DFT results

[r²SCAN+SOC] RhPtAl2 (space group Pmmm): DOS near EF (about ±0.2 eV) = 0.268 states/eV per atom, mean Fermi velocity ⟨vF⟩ = 7.845 10⁵ m/s
[DFT (LDA)] Ir2CuPtAl4 (space group C222): DOS near EF (about ±0.2 eV) = 0.305 states/eV per atom
[DFT (LDA)] SiGe4C (space group P3m1), at 3 GPa: DOS near EF (about ±0.2 eV) = 0.081 states/eV per atom
[hybrid DFT (HSE06)] Y2RuMg (space group P4/mmm): DOS near EF (about ±0.2 eV) = 0.418 states/eV per atom, mean Fermi velocity ⟨vF⟩ = 4.362 10⁵ m/s, Voigt–Reuss–Hill shear modulus = 32.50 GPa, VRH Young's modulus = 82.02 GPa, second-order elastic constant C11 = 150.2 GPa, second-order elastic constant C12 = 23.79 GPa
[rMS-RPBEl] NiAs-type TiAs (space group P63/mmc): DOS near EF (about ±0.2 eV) = 0.760 states/eV per atom, mean Fermi velocity ⟨vF⟩ = 3.185 10⁵ m/s
[BEEF-vdW] MnZnSn2O6 (space group R3): DOS near EF (about ±0.2 eV) = 0.183 states/eV per atom, spin polarization ratio near the Fermi energy = 98.61 %, maximum local spin moment = 4.492 μ_B
[rVV10] Zr3S4Te2 (space group P-3m1), at 6 GPa: DOS near EF (about ±0.2 eV) = 0.291 states/eV per atom
[LDA+U] BaIrSiO6 (space group P312): DOS near EF (about ±0.2 eV) = 0.708 states/eV per atom, spin polarization ratio near the Fermi energy = 22.04 %, maximum local spin moment = 0.551 μ_B
[hybrid DFT (HSE06)] LaCu2Si3 (space group P6/mmm): DOS near EF (about ±0.2 eV) = 0.236 states/eV per atom, Voigt–Reuss–Hill shear modulus = 47.96 GPa, VRH Young's modulus = 125.3 GPa, second-order elastic constant C11 = 165.4 GPa, second-order elastic constant C12 = 83.32 GPa, second-order elastic constant C13 = 63.07 GPa
[BEEF-vdW] AuZn5 (space group P-62m), -0.5% biaxial strain in the (0001) plane: DOS near EF (about ±0.2 eV) = 0.249 states/eV per atom, strain energy Es = 0.317 meV atom⁻¹, avg. in-plane stress (+ = tension) = -0.627 GPa
[MGGAC] ZnSiAs2 (space group R3m), at 1.5 GPa: DOS near EF (about ±0.2 eV) = 0.039 states/eV per atom
[mBEEF] NiAl3 (space group Cmcm) (remark: doubtful: it relaxed to a cell whose proportions differ from the given one's by over 8%): DOS near EF (about ±0.2 eV) = 0.231 states/eV per atom
[HSE12] VRh3 (space group Pm-3m), +1.5% uniaxial strain along [111], other dimensions held: DOS near EF (about ±0.2 eV) = 0.345 states/eV per atom, mean Fermi velocity ⟨vF⟩ = 6.893 10⁵ m/s, strain energy Es = 5.395 meV atom⁻¹, uniaxial stress (tension positive) = 8.606 GPa
[DFT (r2SCAN)] TiSi2S6 (space group P-31m): DOS near EF (about ±0.2 eV) = 0.093 states/eV per atom
[DFT (LDA)] Ca4Zn (space group I4/m), on the lattice of Sr4Zn: DOS near EF (about ±0.2 eV) = 1.103 states/eV per atom
[DFT (PBEsol)] Hf2N (space group Pnnm): DOS near EF (about ±0.2 eV) = 0.430 states/eV per atom, direction-averaged Drude plasma frequency = 3.951 eV, bulk resistivity × MFP, directional mean = 15.31 10⁻¹⁶ Ω m², energy per atom referenced to the P-3m1 structure = -15.75 meV atom⁻¹